Calculated properties

crystal; space group; system; method; remark; result; measured
Cu2Sb-type manganese aluminum germanide; -; at 5 GPa; PBEsol; -; magnetic moment 0.58 μB per atom; MnAlGe (Cu2Sb type, P4/nmm) at ambient pressure: saturation moment per atom 0.567 μB (spontaneous moment)
Li₃TaSe₂Te₂; Cmm2; under uniaxial strain of -0.75% in the [010] direction; DD-r2SCANH; -; calculated smallest direct gap 4.100 eV; -
NaCuS; P6₃/mmc; -; PET-OMAD-S (machine-learned potential); -; "elastic constant C44 15.69 GPa; Poisson's ratio (Hill average) 0.282; longitudinal speed of sound in a polycrystal 4.646 km/s; transverse speed of sound in a polycrystal 2.558 km/s; elastic Debye temperature 326.0 K"; -
In2AlNAs2; I-4m2; +1% biaxial strain in the (001) plane, other dimensions held; r2SCAN; -; "mean distance to the nearest neighbour 2.362 Å; shortest distance from N to its first shell of neighbours 2.276 Å; longest distance from N to its first shell of neighbours 2.276 Å"; -
Al₃GaP₂As₂; Amm2; under uniaxial strain of +1.6% in the [100] direction; r2SCAN; -; static dielectric constant 10.6; -
CaPbSe₂; Cmmm; -; HSE06; -; calculated band gap 1.08 eV; -
alpha-beryllium oxide; -; -; HSE06; -; calculated smallest direct gap 9.622 eV; band gap 10.4 eV
CaPt3Si; I4mm; -; HISS; -; volume 17.6 Å³ per atom; -
KZn₂BO₃Cl₂; R32; -; LDA; -; volume 19.4 Å³ per atom; -
V₂SiMoC₄; P3m1; biaxially strained by -0.5% in the (0001) plane; PET-MAD-S 1.6 (machine-learned potential); -; volume 11.4 Å³ per atom; -
MgGdPtGe₂; I4̄m2; -; PET-OMat-S (machine-learned potential); -; "shear modulus (Hill average) 42.93 GPa; Young's modulus (Hill average) 111.2 GPa; elastic constant C11 139.0 GPa; elastic constant C12 55.40 GPa; elastic constant C13 69.56 GPa; elastic constant C33 149.2 GPa"; -
Zn2Hg2SeTe3; P3m1; -2.4% biaxial strain in the (10-10) plane; r2SCAN; -; lowest optical phonon at the zone centre (negative if imaginary) 15.80 cm⁻¹; -
HfMnAu₄; P4/mmm; at 16 GPa; HSE12s; -; calculated band gap 0.00 eV; -
V2MoFe; F-43m; -; MACE-MPA-0 (machine-learned potential); -; volume 13.5 Å³ per atom; -
InGa2Al3As6; P3m1; on the lattice of InGa2Al3P6; r2SCAN; without LO-TO splitting; highest zone-center phonon 430 cm⁻¹; -
L12 AuNi₃; -; -; r2SCAN+rVV10; -; formation energy 0.12 eV per atom; -
Sr2CaSbBrCl2; P4/mmm; -; PBEsol; -; "hole mass (harmonic mean over directions) 0.309 m_e; shear modulus (Hill average) 19.18 GPa; Young's modulus (Hill average) 47.64 GPa; elastic constant C11 69.85 GPa; elastic constant C12 6.69 GPa; elastic constant C13 8.98 GPa"; -
LaYO₄; P1; biaxially strained by +4.5% in the (010) plane; r2SCAN; -; volume 15.0 Å³ per atom; -
Nb₅Ga; Cmmm; -; OFR2; -; formation energy -0.14 eV per atom; -
Ga₅N₂Sb₃; Imm2; -; r2SCAN; -; formation energy -0.07 eV per atom; -
TiCuZnAl; F4̄3m; -; rev-vdW-DF2; -; calculated band gap 0.00 eV; -
YScInN₃; P3m1; -; PET-MAD-S 1.6 (machine-learned potential); -; "lowest optical phonon at the zone centre (negative if imaginary) 112.1 cm⁻¹; mean lattice thermal conductivity at 300 K 9.391 W/(m K); lattice thermal conductivity across the c axis at 300 K 9.757 W/(m K); lattice thermal conductivity along the c axis at 300 K 8.659 W/(m K); mean lattice thermal conductivity at 300 K with a single isotope of each element 9.396 W/(m K)"; -
SrYAgSSe2; Cmcm; -; PET-MAD-S 1.6+D3(BJ) (machine-learned potential); -; "shear modulus (Hill average) 29.51 GPa; Young's modulus (Hill average) 74.88 GPa; Poisson's ratio (Hill average) 0.269; longitudinal speed of sound in a polycrystal 4.143 km/s; transverse speed of sound in a polycrystal 2.329 km/s; elastic Debye temperature 267.0 K"; -
Pb2TeBrCl; C2/m; -; LDA; doubtful: it includes the strain energy of another functional's geometry; formation energy -0.83 eV per atom; -